| Formula | Symmetry | Functional | V/N [A^3/atom] |
|---|---|---|---|
| Ga3Pb | Pm-3m, #221 | GGA-PBE | 23 |